[HSE06 on r2SCAN geometries] amorphous In-Ga oxide (In:Ga = 1:1), O atom (bonded to 1 In and 2 Ga at 1.82 to 2.15 Å), defect-free, quenched sample 5 (remark: such values missed their lab check; a learned potential made the glass): ¹⁷O quadrupole coupling constant (C_Q) = 5.41 MHz
[LAK on r2SCAN geometries] a-InGaZnO (In:Ga:Zn = 2:1:3), O atom (bonded to 1 In and 2 Zn; to 1 In and 3 Zn without the defect; 3.28 Å from the defect) at interstitial H (charge -1; as H on metal; nearest metals Zn at 1.7 Å, In at 1.9 Å, Zn at 2.9 Å, Zn at 3.4 Å and Ga at 3.5 Å) (remark: such values missed their lab check; a learned potential made the glass; usually not the lowest form at this charge; includes a lasting rearrangement of the glass): ¹⁷O quadrupole coupling constant (C_Q) = 3.26 MHz
[LAK on r2SCAN geometries] a-InGaZnO (In:Ga:Zn = 5:1:3), O atom (bonded to 2 In and 1 Zn; 3.83 Å from the defect) at an O vacancy holding one H (charge +1; as H on metal; the missing O was bonded to 1 In, 1 Ga and 1 Zn; nearest metals Ga at 1.7 Å, Zn at 1.8 Å, In at 2.3 Å, Zn at 3.4 Å and In at 3.5 Å) (remark: such values missed their lab check; a learned potential made the glass): ¹⁷O quadrupole coupling constant (C_Q) = 4.01 MHz
[HSE06 on r2SCAN geometries] amorphous GaZnO_x (Ga/Zn = 1/1), O atom (bonded to 2 Ga and 2 Zn at 1.84 to 2.41 Å), defect-free, melt-quenched sample 8 (remark: such values missed their lab check; a learned potential made the glass): ¹⁷O quadrupole coupling constant (C_Q) = 4.70 MHz
[LAK on r2SCAN geometries] amorphous GaZnO_x (Ga/Zn = 2/1), O atom (bonded to 1 Ga and 3 Zn; 3.39 Å from the defect) at an O vacancy (charge 0; the missing O was bonded to 3 Ga; nearest metals Ga at 1.4 Å, Ga at 2.2 Å, Ga at 2.8 Å, Zn at 3.3 Å and Ga at 3.3 Å) (remark: such values missed their lab check; a learned potential made the glass): ¹⁷O quadrupole coupling constant (C_Q) = -2.08 MHz
[LAK on r2SCAN geometries] amorphous InZnO_x (In/Zn = 5/1), O atom (bonded to 4 In; 3.46 Å from the defect) at an O vacancy (charge +2; the missing O was bonded to 3 In; nearest metals In at 2.3 Å, In at 2.5 Å, In at 2.8 Å, In at 3.2 Å and In at 3.2 Å) (remark: such values missed their lab check; a learned potential made the glass): ¹⁷O quadrupole coupling constant (C_Q) = 1.25 MHz
[HSE06 on r2SCAN geometries] a-InGaZnO (In:Ga:Zn = 10:1:1), O atom (bonded to 4 In; 2.58 Å from the defect) at interstitial H (charge +1; as a hydroxyl; nearest metals In at 2.5 Å, In at 2.6 Å, In at 2.6 Å, In at 2.8 Å and In at 3.1 Å) (remark: such values missed their lab check; a learned potential made the glass; includes a lasting rearrangement of the glass): ¹⁷O quadrupole coupling constant (C_Q) = -2.42 MHz
[r2SCAN meta-GGA] amorphous InGaO_x (In/Ga = 1/2), O atom (bonded to 1 In and 2 Ga; 3.86 Å from the defect) at interstitial H (charge +1; as a hydroxyl; nearest metals Ga at 2.5 Å, In at 2.9 Å, In at 2.9 Å, Ga at 3.0 Å and Ga at 3.2 Å) (remark: such values missed their lab check; a learned potential made the glass; the structure isn't a minimum in HSE06): ¹⁷O quadrupole coupling constant (C_Q) = 4.29 MHz, quadrupole asymmetry parameter η = 0.63
[LAK on r2SCAN geometries] amorphous InZnO_x (In/Zn = 2/1), O atom (bonded to 4 In; 3.84 Å from the defect) at interstitial H (charge -1; as a hydroxyl; nearest metals In at 2.4 Å, In at 2.7 Å, In at 2.7 Å, In at 3.3 Å and In at 3.4 Å) (remark: such values missed their lab check; a learned potential made the glass; it may ionize in a larger cell; metals trap two of the electrons, and in HSE06 such forms are almost never as stable as charge +1): ¹⁷O quadrupole coupling constant (C_Q) = -0.62 MHz
[HSE06 on r2SCAN geometries] a-InGaZnO (In:Ga:Zn = 3:2:1), O atom (bonded to 3 In and 1 Zn; 2.62 Å from the defect) at interstitial H (charge +1; as a hydroxyl; nearest metals Ga at 2.2 Å, Ga at 2.4 Å, Zn at 2.5 Å, In at 3.0 Å and In at 3.0 Å) (remark: such values missed their lab check; a learned potential made the glass): ¹⁷O quadrupole coupling constant (C_Q) = 2.34 MHz
[LAK on r2SCAN geometries] amorphous GaZnO_x (Ga/Zn = 1/5), O atom (bonded to 1 Ga and 3 Zn; 3.31 Å from the defect) at an O vacancy holding one H (charge +1; as H on metal; the missing O was bonded to 1 Ga and 3 Zn; nearest metals Zn at 1.9 Å, Ga at 2.0 Å, Zn at 2.0 Å, Zn at 2.4 Å and Zn at 3.1 Å) (remark: such values missed their lab check; a learned potential made the glass; the sign means little, as η is near 1): ¹⁷O quadrupole coupling constant (C_Q) = -3.13 MHz
[r2SCAN meta-GGA] amorphous InGaO_x (In/Ga = 1/5), O atom (bonded to 3 Ga at 1.84 to 1.92 Å), defect-free, melt-quenched sample 3 (remark: such values missed their lab check; a learned potential made the glass): ¹⁷O quadrupole coupling constant (C_Q) = 7.16 MHz, quadrupole asymmetry parameter η = 0.27